Simulation summary

r²SCAN run on InGaZnO4 (amorphous, low density, 5.53 g/cm³), O atom (bonded to 2 In and 1 Zn; 3.32 Å from the defect) at an O vacancy holding one H (charge -1; as H on metal; the missing O was bonded to 4 In; nearest metals In at 1.9 Å, In at 2.0 Å, In at 2.5 Å, In at 2.7 Å and Ga at 3.6 Å) (remark: such values missed their lab check; a learned potential made the glass; metals trap two of the electrons, and in HSE06 such forms are almost never as stable as charge +1; includes a lasting rearrangement of the glass) finished: quadrupole coupling C_Q of ¹⁷O = 4.65 MHz, field-gradient asymmetry η = 0.07